Calculated properties

compound & symmetry & system & method & remark & top zone-centre optical mode [1/cm] \\
\hline
Ga2TeS & P6_3mc & biaxially strained by +2.4% in the (0001) plane, cell otherwise fixed & MACE-MPA-0+D3(BJ) (machine-learned potential) & without LO-TO splitting & 273 \\
Ga2PtSrSi & I4mm & - & PET-OMAD-S (machine-learned potential) & without LO-TO splitting & 335 \\
Na4LuLa3O4 & I4mm & - & PBEsol & without LO-TO splitting & 520 \\
Zn2PtNiSr & Cmcm & - & HSE06 & without LO-TO splitting & 208 \\
Pb3BaS4 & Cmmm & +1.6% [010] uniaxial strain, lateral dimensions fixed & r2SCAN & without LO-TO splitting & 248 \\
SnCuAg2 & Pmmm & - & PET-OMat-S (machine-learned potential) & without LO-TO splitting & 151 \\
B2 AuMg & Pm-3m & +1.5% biaxial strain in the (001) plane & EAM (force field) & without LO-TO splitting & 263 \\
Rb3LiI8 & Cm & - & PET-OMAD-S (machine-learned potential) & without LO-TO splitting & 255 \\
AuAgRh2Hf8 & I4/mmm & biaxially strained by -3% in the (110) plane, cell otherwise fixed & PET-MAD-S 1.6 (machine-learned potential) & without LO-TO splitting & 181 \\
Al2ZnTi & I4/mmm & - & PBEsol & without LO-TO splitting & 327 \\
PbCsBr3 & I4/mcm & (110)-plane biaxial strain: +1.6% & PBEsol & without LO-TO splitting & 151 \\
SnNiCu & P4_2/mmc & - & HSE06 & without LO-TO splitting & 270 \\